According to DFT-r2SCAN, an ordered alloy with Al on 1 of 16 Si sites in Si [Fd-3m] (neutral Si15Al cell of symmetry F-43m, in shear on (111) along [11-2], other stresses relaxed) has a volume change (at 21% shear strain) of -1.4 %, a volume change (at 24.5% shear strain) of -2.1 %, a volume change (at 28% shear strain) of -2.9 %, a volume change (at 31.5% shear strain) of -3.7 %, a volume change (at 35% shear strain) of -4.7 % and a volume change (at 38.5% shear strain) of -5.7 %.

According to DFT-r2SCAN, Si3N4 [P6_3/m] (structure type β-Si3N4, tensile axis ∥ [2-1-10], other σij = 0) has a volume change (at 23.8% tensile strain) of 12.7 % and a volume change (at 25% tensile strain) of 13.6 %.

At the DFT-r2SCAN level, NiAl [Pm-3m] (under uniaxial tension along [100], all other stress components relaxed) shows a volume change (at 1% tensile strain) of 0.2 %, a volume change (at 2.5% tensile strain) of 0.5 %, a volume change (at 5% tensile strain) of 1.0 %, a volume change (at 7.5% tensile strain) of 1.5 %, a volume change (at 10% tensile strain) of 1.9 % and a volume change (at 12.5% tensile strain) of 2.2 %.

At the DFT-r2SCAN level, an ordered alloy with S on 1 of 8 N sites in AlN [P63mc] (wurtzite structure, neutral Al8N7S cell of symmetry P3m1, in shear on (10-10) along [-12-10], other stresses relaxed) (remark: run without spin, though a magnetic state lies lower at the highest stress) shows a volume change (at 21% shear strain) of -1.4 %, a volume change (at 22.8% shear strain) of -1.8 %, a volume change (at 24.5% shear strain) of -2.2 % and a volume change (at 28% shear strain) of -3.4 %.

According to DFT-r2SCAN, CoSi2 [Fm-3m] (fluorite lattice, [111] tensile loading under constant 8 GPa hydrostatic confinement, all other strains free to relax, stress and strain as increments from the hydrostatic preload) has a volume change (at 1% tensile strain) of 0.4 %, a volume change (at 2.5% tensile strain) of 1.0 %, a volume change (at 5% tensile strain) of 1.9 %, a volume change (at 7.5% tensile strain) of 2.6 %, a volume change (at 8.8% tensile strain) of 2.9 % and a volume change (at 9.4% tensile strain) of 3.1 %.

At the DFT-r2SCAN level, ZrB2 [P6/mmm] (structure type AlB2, shear plane (0001), shear direction [2-1-10], other σij = 0) shows a volume change (at 21% shear strain) of 4.6 %.

At the DFT-r2SCAN level, Al [Fm-3m] ([111] tensile test at a constant confining pressure of 8 GPa, other stresses relaxed, stress and strain measured from the hydrostatically compressed state) (remark: past the first instability in r2SCAN) shows a volume change (at 35% tensile strain) of 24.3 %.

According to DFT-r2SCAN, HfO2 [P2_1/c] (baddeleyite, a < b < c, β = 100°, uniaxial tensile stress along [100]) has a volume change (at 1% tensile strain) of 0.5 %, a volume change (at 2.5% tensile strain) of 1.2 %, a volume change (at 5% tensile strain) of 2.4 %, a volume change (at 7.5% tensile strain) of 3.5 %, a volume change (at 8.8% tensile strain) of 4.0 % and a volume change (at 10% tensile strain) of 4.6 %.

At the DFT-r2SCAN level, Ir [Fm-3m] (shear plane (111), shear direction [11-2], constant isotropic confining pressure 4 GPa, all other stresses relaxed, stress and strain zeroed after pressurization) (remark: past the first instability in r2SCAN) shows a volume change (at 12.2% shear strain) of 0.8 %, a volume change (at 14% shear strain) of 1.0 %, a volume change (at 15.1% shear strain) of 1.1 % and a volume change (at 17.5% shear strain) of 1.5 %.

According to DFT-r2SCAN, Rh [Fm-3m] (tensile axis [100], superimposed isotropic tension held at 2 GPa, remaining stresses relaxed, with the hydrostatically expanded crystal as the stress and strain reference) (remark: run without spin, though a magnetic state lies lower at the highest stress; past the first instability in r2SCAN) has a volume change (at 12.5% tensile strain) of 5.9 %, a volume change (at 15% tensile strain) of 7.0 %, a volume change (at 17.5% tensile strain) of 8.0 %, a volume change (at 20% tensile strain) of 9.1 %, a volume change (at 22.5% tensile strain) of 10.3 % and a volume change (at 25% tensile strain) of 11.7 %.

At the DFT-r2SCAN level, Ge [Fd-3m] (under a constant hydrostatic pressure of 4 GPa, in tension along [100], other stresses relaxed, stress and strain counted from the hydrostatic state) shows a volume change (at 15% tensile strain) of 7.8 %, a volume change (at 17.5% tensile strain) of 9.2 %, a volume change (at 20% tensile strain) of 10.4 %, a volume change (at 22.5% tensile strain) of 11.6 %, a volume change (at 25% tensile strain) of 12.3 % and a volume change (at 27.5% tensile strain) of 12.2 %.

According to DFT-r2SCAN, MgO [Fm-3m] (under uniaxial tension along [111], all other stress components relaxed) (remark: past the first instability in r2SCAN) has a volume change (at 17.5% tensile strain) of 16.0 %, a volume change (at 20% tensile strain) of 19.1 %, a volume change (at 22.5% tensile strain) of 22.2 %, a volume change (at 25% tensile strain) of 25.3 %, a volume change (at 27.5% tensile strain) of 28.6 % and a volume change (at 30% tensile strain) of 32.1 %.